* β-Si<sub>3</sub>N<sub>4</sub>(0001) slab with 6.0 NH<sub>2</sub> and 6.0 NH surface sites per nm², reaction N-Ta(NtBu)(NEt2)2* + N2H4 → N-Ta(NtBu)(NEt2)(NHNH2)* + HNEt2 (co-reactant's ligand exchange; following N-H* + Ta(NtBu)(NEt2)3 → N-Ta(NtBu)(NEt2)2* + HNEt2; the grafted Ta is bonded to one NH of the surface), lateral cell size 1.50 nm²: HSE06-D3(BJ)//r2SCAN+rVV10 lowest unoccupied level of the slab (after the step, with any gaseous product gone, relative to vacuum) -0.88 eV
* Si0.5Ge0.5(100)-(2×1), with one H on each dimer atom, etch step (*Ge)2(*SiH)Ge• + NF3(g) → (*Ge)2(*SiH)GeF + NF2(g) (the dangling bond taking F from NF3), 1.22 nm² cell: HSE06-D3(BJ)//r2SCAN+rVV10 (remark: its k-points omit Γ, so the gap may be too wide; one random arrangement of the alloy) lowest unoccupied level of the slab (after the step, with any gaseous product gone, relative to vacuum) -3.55 eV
* otherwise uncovered GaP(110), reaction Cl* + H* → HCl(g) (recombinative desorption) at two bonded surface atoms (Ga-Cl and P-H), lateral cell size 1.25 nm²: r2SCAN+rVV10 (remark: its k-points omit Γ, so the gap may be too wide) lowest unoccupied level of the slab (after the step, with any gaseous product gone, relative to vacuum) -3.92 eV
* Ge(100)-(2×1), with one H on each dimer atom, etch step (*Ge)2(*GeH)Ge• + COF2(g) → (*Ge)2(*GeH)GeF + COF(g) (the dangling bond taking F from COF2), 1.28 nm² cell: r2SCAN+rVV10 (remark: its k-points omit Γ, so the gap may be too wide) lowest unoccupied level of the slab (after the step, with any gaseous product gone, relative to vacuum) -3.83 eV
* H/Si(001)-(2×1) surface, reaction Si(SiH3)4(g) + H* → Si(SiH3)3* + SiH4(g) (exchange with a surface group; the two bonds swap partners) at a surface Si atom, lateral cell size 2.36 nm²: HSE06-D3(BJ)//r2SCAN+rVV10 (remark: its k-points omit Γ, so the gap may be too wide) lowest unoccupied level of the slab (after the step, with any gaseous product gone, relative to vacuum) -3.23 eV
* hydroxylated bixbyite In2O3(111), with 3.4 bridging OH per nm², reaction O-InMe2* + N2O → O-InMe(OMe)* + N2 (oxidant's insertion; following O-H* + InMe3 → O-InMe2* + CH4; the grafted In is bonded to one O and one OH of the surface), 1.78 nm² cell: HSE06-D3(BJ)//r2SCAN+rVV10 lowest unoccupied level of the slab (after the step, with any gaseous product gone, relative to vacuum) -3.97 eV
* monoclinic HfO<sub>2</sub>(-111) hydroxylated to 2.3 terminal OH/nm² and 2.3 bridging OH/nm², reaction O-H* + O-GaMe2* → (O)2GaMe* + CH4 (later ligand exchange; following O-H* + GaMe3 → O-GaMe2* + CH4; the grafted Ga is bonded to one O and one OH of the surface), lateral cell size 1.31 nm²: HSE06-D3(BJ)//r2SCAN+rVV10 lowest unoccupied level of the slab (after the step, with any gaseous product gone, relative to vacuum) -1.61 eV
* (101)-oriented alpha-cristobalite SiO<sub>2</sub> with a silanol number of 4.9 OH/nm2 (all single silanols), reaction O-BEt2* + NH3 → O-BEt(NH2)* + C2H6 (co-reactant's ligand exchange; following O-H* + BEt3 → O-BEt2* + C2H6; the grafted B is bonded to one O of the surface), lateral cell size 1.63 nm²: HSE06-D3(BJ)//r2SCAN+rVV10 lowest unoccupied level of the slab (after the step, with any gaseous product gone, relative to vacuum) -1.17 eV